| crystal | space group | system | theory | ΔM$_{tot}$ per vacancy [μB] |
|---|---|---|---|---|
| Pb$_{9}$As$_{4}$S$_{15}$ | R3m, No. 160 | neutral S vacancy | r2SCAN+rVV10 | 0.00 |
| BiCo$_{5}$Y$_{12}$ | Immm, No. 71 | neutral Y vacancy | r2SCAN meta-GGA | 0.23 |
| TaAgK$_{2}$Te$_{4}$ | Fddd, No. 70 | neutral Te vacancy | r2SCAN+rVV10 | 0.00 |
| VBa$_{2}$N$_{3}$ | Cmce, No. 64 | neutral vanadium vacancy | r2SCAN meta-GGA | 1 |
| LiCuIn2Te4 | I-4 | neutral Te vacancy | r2SCAN+rVV10 | 0.00 |
| Ge5Te6 | R-3m | neutral Ge vacancy | r2SCAN meta-GGA | 0.00 |
| Sc4Pt3Ga | R-3m | neutral Ga vacancy | r2SCAN meta-GGA | 0.00 |
| Hf$_{3}$YN$_{4}$ | P6$_{3}$/mmc, No. 194 | neutral N vacancy | r2SCAN meta-GGA | 0.00 |
| Cr$_{2}$SiO$_{4}$ | Fddd, No. 70 | neutral O vacancy | r2SCAN meta-GGA | 0.00 |
| Ni2GaSbO6 | R3 | neutral O vacancy | r2SCAN meta-GGA | 0.00 |
| Ti$_{6}$O$_{7}$ | P$\bar{1}$, No. 2 | neutral O vacancy | r2SCAN meta-GGA | 1.74 |
| CuPt-ordered Ga$_{0.5}$Al$_{0.5}$As | - | neutral Ga vacancy | DFT (PBEsol) | 0.00 |
| Sn$_{4}$Ca$_{4}$O$_{11}$ | P1, No. 1 | neutral O vacancy | r2SCAN meta-GGA | 0.00 |
| Ti$_{2}$Zr$_{2}$N$_{3}$ | C2/m, No. 12 | neutral N vacancy | r2SCAN meta-GGA | 0.00 |
| SnCdCu$_{2}$S$_{4}$ | Pmn2$_{1}$, No. 31 | neutral Cu vacancy | r2SCAN meta-GGA | 0.00 |
| BiAuK$_{2}$ | Cmcm, No. 63 | neutral Bi vacancy | r2SCAN meta-GGA | 0.00 |
| Ta$_{2}$LaN$_{4}$ | Cmcm, No. 63 | neutral N vacancy | r2SCAN meta-GGA | 0.00 |
| GaPtBa | P2$_{1}$3, No. 198 | neutral Ba vacancy | r2SCAN meta-GGA | 0.00 |
| MnSiO$_{3}$ clinopyroxene | - | neutral O vacancy | r2SCAN+U | 0.00 |
| Y2Rh3Sn5 | Cmc21 | neutral Y vacancy | DFT (PBEsol) | 0.00 |
| Ti$_{4}$ScN$_{5}$ | I4/m, No. 87 | neutral N vacancy | r2SCAN meta-GGA | 0.00 |
| Gd$_{2}$Ge$_{2}$O$_{7}$ | P1, No. 1 | neutral Ge vacancy | r2SCAN meta-GGA | 0.00 |
| Ga$_{2}$Cu$_{2}$TeS$_{3}$ | C2, No. 5 | neutral Te vacancy | r2SCAN+rVV10 | 0.00 |
| BaPb3O4 | P-3m1 | neutral O vacancy | r2SCAN+rVV10 | 0.00 |